Simulation summary

hydroxylated α-cristobalite SiO₂(101) (single silanols, 4.9 OH/nm²), O atom (in C9H24N3O3Zr; bonded to H and O) of the adsorbed product of the step O-Zr(NEtMe)3* + O3 → O-Zr(NEtMe)2(NMeCHMe-OOOH)* (earlier: Zr(NEtMe)4 binds at O-H and loses NEtMe as HNEtMe), at a coverage of 0.61/nm²; r2SCAN ΔSCF on r2SCAN+rVV10 geometries (remark: not checked against measurements; the product may have lower forms; less sure, as electrons probably drifted into a level that the hole pulls down); O 1s binding energy shift relative to O bonded to O in gas-phase O₃: -2.45 eV; final-state contribution ΔE_final to the O 1s BE shift from O bonded to a neighboring O in gaseous O₃: -1.70 eV
amorphous In-Ga oxide (In:Ga = 3:1), O atom (neighbours Ga at 1.88 Å (which has 4 O), In at 2.17 Å (5 O), In at 2.19 Å (6 O), In at 2.29 Å (6 O)), defect-free, quenched sample 5; HSE06 ΔSCF on r2SCAN geometries (remark: not checked against measurements; a learned potential made the glass); XPS chemical shift ΔEb of the O 1s level relative to its mean in the defect-free film: 0.60 eV
amorphous In-Ga oxide (In:Ga = 2:1), O atom (neighbours Ga at 1.93 Å (which has 5 O), In at 2.08 Å (5 O), Ga at 2.21 Å (4 O), In at 2.40 Å (6 O); 3.01 Å from the defect) at interstitial H (charge -1; as H on metal; nearest metals Ga at 1.6 Å, In at 2.1 Å, Ga at 3.0 Å, Ga at 3.1 Å and Ga at 3.4 Å); LAK ΔSCF on r2SCAN geometries (remark: not checked against measurements; a learned potential made the glass; usually not the lowest form at this charge; without the cell's charged background, about 0.2 eV higher per unit of positive charge); XPS chemical shift ΔEb of the O 1s level relative to its mean in the defect-free film: -0.38 eV
amorphous InGaZnO₄ quenched at 3 K/ps, O atom (neighbours Ga at 1.87 Å (which has 4 O), Ga at 1.88 Å (4 O), In at 2.21 Å (5 O)), quenched structure 6, no defects; LAK ΔSCF on r2SCAN geometries (remark: not checked against measurements; a learned potential made the glass); XPS chemical shift ΔEb of the O 1s level relative to its mean in the defect-free film: 0.11 eV
a-SiO₂/a-InGaZnO₄ stack, added O atom (bonded to 3 In at 2.08 to 2.20 Å and 1 Zn at 2.09 Å; 3.6 Å into the amorphous InGaZnO4 from the interface) at interstitial O (charge -2; 3.6 Å into the amorphous InGaZnO4 from the interface) in a stack; HSE06 ΔSCF (remark: atoms' shifts narrowly missed their lab check; one small model of the interface; includes a wider rearrangement of the stack); O 1s XPS peak shift toward higher binding energy from the average position inside the amorphous InGaZnO₄ before the defect is introduced: -1.60 eV
AlN(0001) with OH (θ = 3/4) and H₂O (θ = 1/4) coadsorbed on separate top-layer Al atoms, O atom (in C2H3O2; bonded to C, and to Al of the surface) of reacted acetic acid (split into C2H3O2 (on Al) and H (on O)), at a coverage of 1.00/nm²; PBEsol ΔSCF on r2SCAN+rVV10 geometries (remark: not checked against measurements; the slab has an unscreened polarization field; the surface is metastable, as it has a lower form; other products may be lower); EB(O 1s) − EB(O 1s, O bonded to C in AcOH gas): -0.97 eV
clean TiN(100), O atom (bonded to S, and to Ti of the surface) of intact adsorbed SOCl2, at a coverage of 0.86/nm²; r2SCAN ΔSCF on r2SCAN+rVV10 geometries (remark: not checked against measurements; partly dissociated, with a bond stretched by over 18%; at best metastable, as a reacted form is lower); O 1s BE shift (after adding the work function of the surface without adsorbates, reference: O attached to S in SOCl₂ vapor): -5.21 eV; O 1s BE shift, initial-state part (adsorbate-free surface WF added, reference: O bonded to S in gas-phase SOCl₂): -2.29 eV; electronic relaxation part of the work-function-corrected oxygen 1s XPS shift vs. O attached to S in SOCl₂ vapour (Φ of the adsorbate-free surface added): -2.92 eV
amorphous In-Ga-Zn oxide (In:Ga:Zn = 3:1:1), O atom (of a hydroxyl; neighbours In at 2.21 Å (which has 6 O), In at 2.23 Å (6 O), In at 2.29 Å (6 O); H at 0.972 Å; 0.97 Å from the defect) at interstitial H (charge +1; as a hydroxyl; nearest metals In at 2.6 Å, In at 2.6 Å, In at 2.6 Å, Ga at 2.7 Å and In at 2.8 Å); HSE06 ΔSCF on r2SCAN geometries (remark: a learned potential made the glass; includes a lasting rearrangement of the glass; without the cell's charged background, about 0.2 eV higher per unit of positive charge); XPS chemical shift ΔEb of the O 1s level relative to its mean in the defect-free film: 1.75 eV
a-InZnO (In:Zn = 1:5), O atom (neighbours Zn at 1.91 Å (which has 3 O), Zn at 1.93 Å (4 O), Zn at 2.02 Å (4 O), Zn at 2.03 Å (4 O)), quenched structure 4, no defects; r2SCAN ΔSCF (remark: not checked against measurements; a learned potential made the glass); XPS chemical shift ΔEb of the O 1s level relative to its mean in the defect-free film: 0.21 eV
a-Al₂O₃/a-SiO₂ stack, O atom (bonded to 3 Al at 1.77 to 1.86 Å; 2.4 Å from the defect's centre; 2.9 Å into the amorphous Al2O3 from the interface) at an O vacancy (charge -2; 5.2 Å into the amorphous Al2O3 from the interface) in a stack; r2SCAN ΔSCF on HSE06 geometries (remark: atoms' shifts narrowly missed their lab check; one small model of the interface); O 1s chemical shift relative to the same atom in the absence of the defect: -0.82 eV
SiO₂/GaN stack with interfaces on the polar GaN faces, O atom (bonded to 1 Si at 1.59 Å and 1 Ga at 1.81 Å with an angle of 125°; 4.3 Å from the defect's centre; 1.0 Å into the amorphous SiO2 from the interface at the Ga face (0001) of GaN) at an N vacancy with added O (charge -1; 1.4 Å into the GaN from the interface at the Ga face (0001) of GaN) in a stack; r2SCAN ΔSCF on HSE06 geometries (remark: atoms' shifts narrowly missed their lab check; one small model of the interface); O 1s XPS peak shift toward higher binding energy from the average position inside the amorphous SiO₂ before the defect is introduced: -2.13 eV
hexagonal lanthana in P3̄m1, complex formed by an aluminum substitutional on lanthanum and an oxygen interstitial, charge -2, atom: O with 6 La at 2.44 to 2.76 Å and 8 O at 2.62 to 3.12 Å, part of the defect; r2SCAN ΔSCF (remark: such values missed their lab check); O 1s XPS chemical shift vs. the mean of all oxygen sites in the defect-free crystal: -1.06 eV; initial-state O 1s binding-energy shift with respect to the O site average in the pristine crystal: -1.05 eV; final-state term of the O 1s CLS (referenced to the mean of all O sites in the defect-free bulk): -0.01 eV
Al₂O₃-covered GaN(0001), O atom (bonded to 4 Ga at 1.97 to 2.14 Å; 0.2 Å from the defect's centre; 1.6 Å into the GaN from the interface at the Ga face (0001) of GaN) at an N vacancy (charge +3; 1.5 Å into the GaN from the interface at the Ga face (0001) of GaN) in a stack; HSE06 ΔSCF (remark: atoms' shifts narrowly missed their lab check; one small model of the interface; the glass has partly ordered; includes a wider rearrangement of the stack; atoms move off their sites); O 1s chemical shift relative to the same atom in the absence of the defect: 1.20 eV
HfO2/SiO2 on Si(110), O atom (bonded to 3 Hf at 1.97 to 2.66 Å; 2.8 Å from the defect's centre; 2.5 Å into the amorphous HfO2 from the SiO2/HfO2 interface nearest the channel's upper face) at an O vacancy (charge 0; 2.9 Å into the amorphous HfO2 from the SiO2/HfO2 interface nearest the channel's upper face) in a stack; HSE06 ΔSCF (remark: atoms' shifts narrowly missed their lab check; one small model of the interface; includes this model's interface dipole; not converged with the cell's size); O 1s XPS chemical shift from the mean line inside the amorphous SiO₂ on the top face of the channel in the defect-free stack: -2.22 eV
SiO2 on Si3N4, O atom (bonded to 2 Si at 1.63 to 1.70 Å with an angle of 132°; 1.6 Å from the defect's centre; 0.7 Å into the amorphous Si3N4 from the interface) at a regular Si atom (as a self-trapping site) (charge -2; 1.0 Å into the amorphous Si3N4 from the interface) in a stack; HSE06 ΔSCF (remark: atoms' shifts narrowly missed their lab check; one small model of the interface; a lower structure may be missing); O 1s chemical shift relative to the same atom in the absence of the defect: -1.89 eV
uncovered (111) face of platinum, O atom (in C12H9Co2O6; bonded to C; O-C 1.17 Å; one of 4 alike) of reacted dicobalt hexacarbonyl tert-butylacetylene (split into C12H9Co2O6 (on Pt) and H (on Pt)), at a coverage of 0.94/nm²; r2SCAN ΔSCF on r2SCAN+rVV10 geometries (remark: not checked against measurements; other products may be lower); ΔEB(O 1s) + Φ(adsorbate-free surface), relative to gaseous Co2(CO)6(HC≡CtBu), O bonded to C: -2.72 eV; initial-state part of the O 1s shift (relative to O bonded to C in gaseous CCTBA, after adding the adsorbate-free surface's work function): -0.19 eV; final-state (screening) part of the O 1s shift (relative to O bonded to C in gaseous CCTBA, after adding the adsorbate-free surface's work function): -2.53 eV